DFT results

## Ca-Ti-Ir compound CaTi₂Ir₂ (No. 139), at 5 GPa
HSE06 results
remark: without LO-TO splitting
ω_max(Γ): 318 cm⁻¹

## LiGaSe2 (I-42d)
HSE06 results
remark: without LO-TO splitting
ω_max(Γ): 338 cm⁻¹

## Ca₂CdO₃ (calcium cadmium oxide) (No. 71)
LDA results
remark: without LO-TO splitting
ω_max(Γ): 746 cm⁻¹

## RuAl2 (Fddd), +1% biaxial strain in the (100) plane
MACE-MPA-0 (machine-learned potential) results
remark: without LO-TO splitting
ω_max(Γ): 364 cm⁻¹

## CdZn3S4 (P-4m2), on the lattice of CdZn3Se4
r2SCAN results
remark: without LO-TO splitting
ω_max(Γ): 277 cm⁻¹

## Mg2V2O7 (C2/m)
r2SCAN results
remark: without LO-TO splitting
ω_max(Γ): 933 cm⁻¹

## ordered ZrCuGa₀.₅Al₀.₅ (No. 187)
PBEsol results
remark: without LO-TO splitting
ω_max(Γ): 353 cm⁻¹

## ordered Sb₁.₅As₂.₅Ga (No. 160)
PBEsol results
remark: without LO-TO splitting
ω_max(Γ): 273 cm⁻¹